Computed values

According to r2SCAN+rVV10, the reaction O-H* + Ga(acac)3 → O-Ga(acac)2* + Hacac (first ligand exchange) on hydroxylated β-Ga2O3(010) surface (5.8 terminal OH nm⁻², 5.8 bridging OH nm⁻²) (slab model with a 1.37 nm² lateral cell) has a new Ga-O bond length in the product of 1.83 Å.